Crystal	Symmetry	System	Theory	Remark	Sharvin conductance per width GSh/W at a Fermi-level offset of -0.2 eV [G₀/nm]	Sharvin conductance per width GSh/W at a Fermi-level offset of -0.1 eV [G₀/nm]	Sharvin conductance per width GSh/W at a Fermi-level offset of +0.1 eV [G₀/nm]	Sharvin conductance per width GSh/W at a Fermi-level offset of +0.2 eV [G₀/nm]
nickel monosilicide	Pnma, no. 62	self-supporting film (orientation (100), thickness 3.07 nm), 48-atomic-layer slab, both surfaces Si-terminated, unrelaxed spacing of 0.87 Å to the subsurface Ni layer, T = 300 K, transport along [010]	RPBE on rescaled r²SCAN geometries	not checked against measurements	20.0	19.8	19.8	18.6